compound	system	functional	remark	electron barrier (interface that the polarization points away from) [eV]	electron barrier (interface that the polarization points toward) [eV]	hole barrier (interface that the polarization points away from) [eV]	hole barrier (interface that the polarization points toward) [eV]
MFM capacitor of tetragonal (P4mm) PbTiO3 (001) with its Ru-terminated RuAl(001) top and bottom electrodes shorted	16 cation planes thick, ending in TiO2 below and PbO above, CsCl-type RuAl strained to fit the film, abrupt single-domain model, polarized toward the top interface	RPBE on r²SCAN+rVV10 geometries	the same calculation in HSE06 missed its lab check; the electrode is strained by up to 8.0%	0.64	0.40	1.14	1.37
a shorted capacitor of wurtzite AlN (0001) between Ru(0001) electrodes	16 cation planes thick, hcp Ru strained to fit the film, abrupt single-domain model	PBEsol with a finer k-mesh on r²SCAN+rVV10 geometries	the same calculation in HSE06 missed its lab check; sensitive to the k-mesh	2.58	2.68	1.64	1.54